DFT results

GaHgZnV [I4/mmm] was studied in r2SCAN, where its average DOS within approximately ±0.4 eV of the Fermi level equals 0.436 states/eV per atom and its energy relative to the ordered Pmmm structure equals 2.965 meV/atom.
Within PBEsol, Be2Mg3Se2Te3 [R3m] (+2% biaxial strain in the (0001) plane, other dimensions held) is found to have a calculated direct band gap of 1.363 eV.
CoMn₄Ta₅ [P4/mmm] (at 16 GPa) was studied in r2SCAN, where its cell volume per atom equals 13.4 Å^3/atom.
CuNi₄Sr₂Sb₃ [P4̄m2] was studied in SevenNet-l3i5 (machine-learned potential), where its cell volume per atom equals 19.8 Å^3/atom.
Within PBEsol, Hf₆CSb [R3̄] is found to have a cell volume per atom of 19.5 Å^3/atom.
InCu₃Se₆ [Cmmm] was studied in MACE-MPA-0 (machine-learned potential), where its Hill shear modulus equals 7.36 GPa, its aggregate Young's modulus Y (VRH) equals 21.23 GPa, its ν_H equals 0.442, its v_L (polycrystal) equals 3.446 km/s, its transverse acoustic velocity v_T in polycrystalline form equals 1.115 km/s and its Debye temperature Θ_D from the average sound velocity equals 135.2 K.
PbCoCu₂Se₄ [I4̄2m] was studied in PET-OMat-S (machine-learned potential), where its stiffness matrix element C44 equals 16.37 GPa, its ν_H equals 0.394, its v_L (polycrystal) equals 3.386 km/s, its transverse acoustic velocity v_T in polycrystalline form equals 1.414 km/s and its Debye temperature Θ_D from the average sound velocity equals 166.0 K.
Within SCAN, PdPt₄LiSb [P4/mmm] (remark: doubtful: it includes the strain energy of another functional's geometry) is found to have a formation energy from the elements of -0.43 eV atom⁻¹.
Within HSE06, AuAl₃O₆ [P1̄] (at 2 GPa) is found to have a distance from gold to the furthest atom in its first coordination sphere of 1.976 Å and a ΔV/V_0 of -1.020 %.
Within PBEsol, Cu2ZnCdGa2S6 [P1] (-1.2% biaxial strain in the (001) plane) is found to have a cell volume per atom of 19.1 Å^3/atom.
In₈Sb₂AsP₃ [Pm] was studied in r2SCAN, where its Debye temperature Θ_D from the average sound velocity equals 231.9 K.
SnAl₄Pt [P4/mmm] was studied in r2SCAN, where its formation energy from the elements equals -0.42 eV atom⁻¹.
ZnKCl₃ [Pm3̄m] was studied in HSE06, where its incompressibility equals 39 GPa.
Within mBEEF, Sn₄LaCa [F4̄3m] (remark: doubtful) is found to have an average DOS within approximately ±0.2 eV of the Fermi level of 0.662 states/eV per atom.
Within PBEsol, Mg4LaGe3 [P4/mmm] is found to have a cell volume per atom of 21.7 Å^3/atom.
Within r2SCAN, Eu2Zn7Al [P-4m2] (remark: doubtful) is found to have an average DOS within approximately ±0.2 eV of the Fermi level of 0.975 states/eV per atom and a spin polarization P close to the Fermi level of 49.89 %.